clean WC(0001) (W-terminated), reaction Mo(CO)6 → Mo(CO)5* + CO*, surface cell area 0.88 nm² by optB88-vdW//r2SCAN+rVV10 (remark: not checked against measurements) → reaction energy from the separated reactants to the adsorbed products, with the surface annealed -5.08 eV
clean Cu(111), reaction HfCp(OMe)3 → Hf(C5H5)(OMe)2* + OMe* (HfCp(OMe)3 = (cyclopentadienyl)trimethoxohafnium) at a full inhibitor layer of acetic acid (bound by AcOH → C2H3O2* + ½ H2; 6.7 per nm²), surface cell area 1.48 nm² by optB88-vdW//r2SCAN+rVV10 (remark: not checked against measurements; the inhibitors move aside, over an unknown barrier) → E(adsorbed products) − E(separated reactants) -0.02 eV
amorphous SiO$_2$ with 4.1 OH per 100 Å² of surface, reaction O-[C10H23Si]* + Hf(NMe2)4 → O-Hf(NMe2)3* + [C10H23Si]NMe2 (Hf(NMe2)4 = tetrakis(dimethylamido)hafnium) at a full inhibitor layer of (dimethylamino)dimethyl(octyl)silane (bound by SiMe2(nOct)(NMe2) + H* → SiC10H23* + C2H7N; 2.8 per nm²), less one molecule per cell,, surface cell area 1.45 nm² by ωB97M-V//r2SCAN+rVV10 (remark: not checked against measurements; one patch of a glass that a learned potential made; other bonds change too; the reference layer relaxed to a lower form; the slab has a lower form) → E(adsorbed products) − E(separated reactants) -1.00 eV
amorphous InGaZnO$_4$ with 6.9 OH per 100 Å² of surface, reaction O-H* + Ru(PhEt)(Et-chd) → O-Ru(PhEt)(Et-chd·H)* (Ru(PhEt)(Et-chd) = (1-ethyl-1,4-cyclohexadiene)(ethylbenzene)ruthenium), surface cell area 1.16 nm² by optB88-vdW//r2SCAN+rVV10 (remark: not checked against measurements; one patch of a glass that a learned potential made; the slab has a lower form) → E(adsorbed products) − E(separated reactants) -1.24 eV
Si$_{0.5}$Ge$_{0.5}$(100) with Si–Ge dimers each carrying OH on the Si and H on the Ge, the OH alternating sides along the row, reaction O-[C3H9Si]* + MoCl5 → O-MoCl4* + [C3H9Si]Cl at a full inhibitor layer of (dimethylamino)trimethylsilane (bound by SiMe3(NMe2) + H* → SiC3H9* + C2H7N; 3.3 per nm²), surface cell area 1.22 nm² by r2SCAN+rVV10 (remark: not checked against measurements; one random arrangement of the alloy) → overall reaction energy, separated reactants to separated products -0.68 eV
bare NiSi(010), in the setting Pnma, whose b is the shortest axis, reaction MoO2Cl2 → MoO2Cl2* (between the inhibitors) at a full inhibitor layer of butanethiol (bound by BuSH → C4H9S* + H*; 4.4 per nm²), less one molecule per cell,, 1.13 nm² cell by r2SCAN+rVV10 (remark: not checked against measurements; other bonds change too; the reference layer relaxed to a lower form; the slab has a lower form) → E(adsorbed products) − E(separated reactants) -2.75 eV
amorphous HfO$_2$ with 6.7 OH per 100 Å² of surface, reaction Hf(NMe2)4 → HfC8H24N4(H)* (in which the surface's O-H bond parts, with what it took from the surface in brackets; Hf(NMe2)4 = tetrakis(dimethylamido)hafnium) at a full inhibitor layer of 1-octanethiol (bound by OctSH + OH* → C8H17S* + H2O; 4.2 per nm²), less one molecule per cell,, surface cell area 1.19 nm² by ωB97M-V//r2SCAN+rVV10 (remark: not checked against measurements; one patch of a glass that a learned potential made) → E(adsorbed products) − E(separated reactants) -1.94 eV
bare Mo(110), reaction MoO2Cl2 → MoOCl2* + O* at a full inhibitor layer of (dimethylamino)dimethyl(octyl)silane (bound by SiMe2(nOct)(NMe2) → SiC12H28N* + ½ H2; 2.6 per nm²), 1.54 nm² cell by r2SCAN+rVV10 (remark: not checked against measurements; other bonds change too) → E(adsorbed products) − E(separated reactants) -4.06 eV
amorphous Al2O3 with 7.2 F per nm², reaction F* + Hf(MeCp)2Me(OMe) → Me* + Hf(MeCp)2F(OMe) (Hf(MeCp)2Me(OMe) = methoxo(methyl)bis(methylcyclopentadienyl)hafnium), 2.22 nm² cell by HSE06-D3(BJ)//r2SCAN+rVV10 (remark: not checked against measurements; one patch of a glass that a learned potential made; other bonds change too; the slab has a lower form) → overall reaction energy, separated reactants to separated products -0.09 eV, energy of desorption of the volatile product 1.27 eV
OH- and H-passivated Si(100)-(2×1) with one of each on every dimer and the OH groups lined up on a single side of the row, reaction O-H* + HfCp(NMe2)3 → O-Hf(C5H5)(NMe2)2* + HNMe2 (HfCp(NMe2)3 = (cyclopentadienyl)tris(dimethylamido)hafnium), surface cell area 1.18 nm² by rev-vdW-DF2//r2SCAN+rVV10 (remark: not checked against measurements) → E(adsorbed products) − E(separated reactants) -1.65 eV, overall reaction energy, separated reactants to separated products -1.23 eV, reaction energy between isolated reactants and isolated products, surface annealed -1.49 eV, energy of desorption of the volatile product 0.42 eV
bare TiN(100) surface, reaction ZrCp(NMe2)3 → Zr(C5H5)(NMe2)2* + NMe2* (ZrCp(NMe2)3 = (cyclopentadienyl)tris(dimethylamido)zirconium), surface cell area 1.16 nm² by RPBE//r2SCAN+rVV10 (remark: not checked against measurements) → E(adsorbed products) − E(separated reactants) 0.84 eV
bare cubic TaN(100), distorted, reaction MoOCl4 → MoCl4* + O*, surface cell area 1.54 nm² by optB88-vdW//r2SCAN+rVV10 (remark: not checked against measurements; a structure isn't fully relaxed; its electronic state is in doubt; the ideal slab's distortion is peculiar to this cell) → reaction energy from the separated reactants to the adsorbed products, with the surface annealed -6.92 eV
bare TiC(100) surface, reaction Hf(NEtMe)4 → C12H31HfN4* + H* (by C-H scission; Hf(NEtMe)4 = tetrakis(ethylmethylamido)hafnium), surface cell area 1.21 nm² by RPBE//r2SCAN+rVV10 (remark: not checked against measurements) → E(adsorbed products) − E(separated reactants) 1.77 eV
bare Pt(111), reaction Hf(NMe2)4 → C8H23HfN4* + H* (by C-H scission; Hf(NMe2)4 = tetrakis(dimethylamido)hafnium) at a full inhibitor layer of butanal (bound by butanal → C4H7O* + ½ H2; 5.4 per nm²), 1.67 nm² cell by r2SCAN+rVV10 (remark: not checked against measurements; a product has no bond to the surface, and might desorb; the inhibitors move aside, over an unknown barrier; the reference layer relaxed to a lower form) → E(adsorbed products) − E(separated reactants) 0.42 eV
bare Ru(0001), reaction C2H5S* → C2H5* + S* at a full inhibitor layer of diethyl sulfide (bound by Et2S → C2H5S* + C2H5*; 2.5 per nm²), 1.57 nm² cell by optB88-vdW//r2SCAN+rVV10 (remark: r2SCAN+rVV10 missed its lab check on layers' densities and losses; the products may lie far above their lowest places) → reaction energy to the adsorbed products -0.33 eV
clean W(110), reaction Al(iBu)3 → Al(iBu)2* + iBu* (Al(iBu)3 = triisobutylaluminium) at a full inhibitor layer of aniline (bound by aniline → C6H6N* + ½ H2; 2.7 per nm²), surface cell area 1.48 nm² by rev-vdW-DF2//r2SCAN+rVV10 (remark: not checked against measurements) → E(adsorbed products) − E(separated reactants) 1.40 eV
clean Ta(110), reaction Ru(EtCp)2 → C14H17Ru* + H* (by C-H scission; Ru(EtCp)2 = bis(ethylcyclopentadienyl)ruthenium), surface cell area 1.23 nm² by RPBE//r2SCAN+rVV10 (remark: not checked against measurements) → E(adsorbed products) − E(separated reactants) -1.58 eV
disordered RuO$_2$ on Ru(0001) with an OH density of 3.8 nm⁻² (ruthenium native-oxide model), reaction C2H3O2* → C2H3O* + O* at a full inhibitor layer of acetic acid (bound by AcOH + OH* → C2H3O2* + H2O; 3.8 per nm²), surface cell area 1.57 nm² by RPBE//r2SCAN+rVV10 (remark: r2SCAN+rVV10 missed its lab check on layers' densities and losses; its electronic state is in doubt; one patch of a glass that a learned potential made; the products may lie far above their lowest places) → reaction energy to the adsorbed products 1.83 eV
amorphous MoO3 with 4.1 OH per nm² (a model of molybdenum's native oxide), reaction O-H* + Hf(NMe2)4 → O-Hf(NMe2)3* + HNMe2 (Hf(NMe2)4 = tetrakis(dimethylamido)hafnium) at a full inhibitor layer of butylphosphonic acid (bound by BuPO3H2 + OH* → PC4H10O3* + H2O; 3.4 per nm²), less one molecule per cell,, 1.46 nm² cell by r2SCAN+rVV10 (remark: not checked against measurements; a structure isn't fully relaxed; one patch of a glass that a learned potential made; the reference layer relaxed to a lower form) → overall reaction energy, separated reactants to separated products -2.04 eV
hydroxylated monoclinic ZrO2(-111), with 4.5 bridging OH per nm², reaction Ru(cymene)(chd) → Ru(cymene)* + chd (Ru(cymene)(chd) = (1,3-cyclohexadiene)(p-cymene)ruthenium), 1.33 nm² cell by optB88-vdW//r2SCAN+rVV10 (remark: not checked against measurements; other bonds change too) → E(adsorbed products) − E(separated reactants) 0.02 eV, overall reaction energy, separated reactants to separated products 0.78 eV, energy of desorption of the volatile product 0.76 eV
clean Ir(111), reaction RuCp2 → Ru(C5H5)* + C5H5* (RuCp2 = bis(cyclopentadienyl)ruthenium), surface cell area 1.02 nm² by optB88-vdW//r2SCAN+rVV10 (remark: not checked against measurements) → E(adsorbed products) − E(separated reactants) -2.58 eV
clean Co(0001), reaction C4H9S* + H2 → BuSH + H* at a full inhibitor layer of butanethiol (bound by BuSH → C4H9S* + ½ H2; 6.1 per nm²), surface cell area 1.47 nm² by r2SCAN+rVV10 (remark: this method missed its lab check on layers' densities and losses) → E(adsorbed products) − E(separated reactants) 0.37 eV, overall reaction energy, separated reactants to separated products 1.58 eV, energy of desorption of the volatile product 1.21 eV
bare NiAl(110) surface, reaction MoO2Cl2 → MoO2Cl* + Cl* at a full inhibitor layer of aniline (bound by aniline → C6H6N* + ½ H2; 4.3 per nm²), surface cell area 0.92 nm² by rev-vdW-DF2//r2SCAN+rVV10 (remark: not checked against measurements; other bonds change too; the inhibitors move aside, over an unknown barrier) → E(adsorbed products) − E(separated reactants) 0.07 eV
hydroxylated wurtzite ZnO(0001), with 5.6 bridging OH per nm², reaction HfCl4 → HfCl3* + Cl* at a full inhibitor layer of butanethiol (bound by BuSH + OH* → C4H9S* + H2O; 5.5 per nm²), 1.44 nm² cell by rev-vdW-DF2//r2SCAN+rVV10 (remark: not checked against measurements; in the adsorbed product the ligand only bridges to the surface; other bonds change too; the polar slab has an unscreened field) → E(adsorbed products) − E(separated reactants) 1.98 eV